Simulation summary

Ba2CuCl6 (I4/mmm); PBEsol+DMFT; calculated band gap 0.00 eV
BaMgIn3 (I-4m2), pressurized to 1 GPa; HSE; calculated band gap 0.00 eV
Ba2SBr2 (R-3m); HSE; calculated band gap 4.28 eV
TlNaBi2Ti4O12 (Amm2); r²SCAN; calculated band gap 2.16 eV